GaSCl [Amm2] by HSE06+D3 → theoretical Eg 3.9 eV
beta-OPb [No. 57], (100) in-plane biaxial strain of +1.2% by DFT-LDA → theoretical Eg 1.9 eV [measured: unstrained OPb (orthorhombic, Pbcm): band gap 2.67 eV (300 K, indirect)]
CoO3Sn [No. 148] by DFT-LDA → theoretical Eg 0.0 eV
InGaBi2 [C2/m] by DFT-LDA → theoretical Eg 0.0 eV
BeSe3Te2Zn4 [No. 44] by HLE17 → theoretical Eg 2.0 eV
Hg3Zn5S5Se3 [P3m1] by vdW-DF-cx → theoretical Eg 0.0 eV
MnPt3 [P4/mmm], +0.8% biaxial strain in the (001) plane by DFT (PBEsol) → theoretical Eg 0.0 eV
Cd3MgO4 [No. 47], (001) in-plane biaxial strain of -1.5% by HSE06 hybrid DFT → theoretical Eg 1.2 eV